Simulation summary

r2SCAN run on AcTaO4 (P21/c, #14) finished: lattice thermal conductivity in its best direction at 600 K by the Boltzmann equation in r2SCAN = 1.92 W/(m K)